First-principles data

| Compound | Symmetry | System | Functional | Remark | Substitution energy E_sub [eV] |
|---|---|---|---|---|---|
| trigonal MgYAg | P31m, #157 | zirconium substituting for yttrium, 1 of 9 replaced | SevenNet-0 (machine-learned potential) | - | 0.83 |
| monoclinic MnZn2Te3 | Cm, #8 | bismuth substituting for tellurium (next to 2 Mn and 2 Zn), 1 of 18 replaced | DFT (PBE) | - | 1.93 |
| CuPt-type GaAs0.5Sb0.5 | - | phosphorus substituting for arsenic, 1 of 7 replaced | PET-OMAD-S (machine-learned potential) | - | -0.01 |
| tetragonal YGaN2 | P-4m2, #115 | scandium substituting for yttrium, 1 of 8 replaced | DFT (PBEsol) | - | -0.66 |
| orthorhombic Ba3HfTi2O9 | Cmm2, #35 | phosphorus substituting for oxygen (next to 2 Hf), 1 of 18 replaced | SevenNet-l3i5 (machine-learned potential) | - | 6.73 |
| trigonal ordered MoS0.5Se0.5Te | P3m1, #156 | iron substituting for molybdenum (next to 6 Te), 1 of 8 replaced | vdW-DF-C09 | doubtful: it includes the strain energy of another functional's geometry | 1.61 |
| SnGeO2 | P4/nmm | N substituting for O (next to 4 Sn), 1 in 16 | SevenNet-l3i5 (machine-learned potential) | doubtful: it includes the strain energy of another functional's geometry | 3.48 |
| SiGe | Pnma | N substituting for Ge, 1 in 16 | DFT (PBE) | doubtful | 1.50 |
| half-Heusler LiInSn | F-43m, #216 | lead substituting for indium, 1 of 8 replaced | LAK | doubtful: it includes the strain energy of another functional's geometry | 0.84 |
| tetragonal VCr2O6 | P4_2/mnm, #136 | niobium substituting for vanadium, 1 of 4 replaced | r2SCAN meta-GGA | doubtful: it includes the strain energy of another functional's geometry | -1.36 |
| In3AlAs3Bi | Amm2 | Se substituting for Bi, 1 in 4 | r²SCAN+D3(BJ) | - | -1.41 |
| tetragonal Ta3Al5 | P4/mmm, #123 | germanium substituting for aluminum (next to 6 Al and 6 Ta), 1 of 20 replaced | r2SCAN meta-GGA | doubtful: it includes the strain energy of another functional's geometry | 0.86 |
| w-BN | P63mc | P substituting for N, 1 in 24 | SCAN | doubtful: it includes the strain energy of another functional's geometry | 6.85 |
| CdSnSb2 | R3m | Bi substituting for Sn, 1 in 7 | PET-OMAD-S (machine-learned potential) | - | 0.50 |
| hexagonal MoVS4 | P-6m2, #187 | antimony substituting for vanadium, 1 of 4 replaced | DFT-LDA | doubtful: it includes the strain energy of another functional's geometry | 5.09 |
| trigonal ordered Ge0.625Si0.375 | P3m1, #156 | aluminum substituting for germanium (site 5 of 5), 1 of 20 replaced | DFT (PBE) | - | 0.37 |
| beta-Ge3N4 | - | sulfur substituting for nitrogen (site 2 of 2), 1 of 16 replaced | r2SCAN meta-GGA | doubtful: it includes the strain energy of another functional's geometry | 3.12 |
| cubic Pa3Sb4 | I-43d, #220 | hafnium substituting for protactinium, 1 of 12 replaced | PET-OMat-S (machine-learned potential) | - | 0.54 |
| hexagonal YAuO2 | P6_3/mmc, #194 | hydrogen substituting for oxygen, -1.5% biaxial strain in the (0001) plane, 1/16 doping | DFT (PBE) | - | 4.70 |
| trigonal MoAlSi | P3_212, #153 | zinc substituting for aluminum, 1 of 9 replaced | DFT (PBEsol) | - | 1.01 |
| ScCd3 | P63/mmc | Lu substituting for Sc, 1 in 6 | optB88-vdW | doubtful: it includes the strain energy of another functional's geometry | 0.11 |
| Au2In3Sn | R3m | As substituting for Sn, 1 in 4 | PET-MAD-S 1.6 (machine-learned potential) | - | 0.41 |
| rhombohedral AuSbTe2 | R3m, #160 | silver substituting for gold, 1 of 7 replaced | PBE+D3(BJ) | doubtful | 0.36 |
| cubic ordered Sc0.25In0.75N | P-43m, #215 | carbon substituting for nitrogen, 1 of 16 replaced | SevenNet-0 (machine-learned potential) | - | 2.72 |
| TiPt3Si4 | Pm | As substituting for Si (site 1 of 4), 1 in 16 | r2SCAN meta-GGA | - | 0.39 |
| tetragonal InTe | I4/mcm | Pb substituting for In (4-fold site), 1 in 16 | DFT-LDA | doubtful: it includes the strain energy of another functional's geometry | 0.67 |
| orthorhombic Sc5InN6 | Cmmm, #65 | oxygen substituting for nitrogen (site 3 of 4), 1 of 12 replaced | WC | doubtful: it includes the strain energy of another functional's geometry | -2.59 |
| triclinic Bi3SbTe6 | P1, #1 | phosphorus substituting for tellurium (site 1 of 6), 1 of 18 replaced | r²SCAN+rVV10 | doubtful: it includes the strain energy of another functional's geometry | 1.44 |
| cubic Hf4C3N | Pm-3m, #221 | phosphorus substituting for carbon, 1 of 12 replaced | DFT (PBEsol) | doubtful | 1.10 |
| rhombohedral ordered In0.5Al0.5Sb | R3m, #160 | germanium substituting for antimony (next to 3 Al and 1 In), 1 of 14 replaced | DFT (PBE) | doubtful | 0.70 |
| trigonal ordered W0.25Mo0.75STe | P3m1, #156 | selenium substituting for sulfur (site 3 of 4), 1 of 16 replaced | MACE-MPA-0 (machine-learned potential) | doubtful: it includes the strain energy of another functional's geometry | 0.18 |
| 2H-SiC | - | bismuth substituting for silicon, 1 of 18 replaced | DFT (PBE) | - | 6.34 |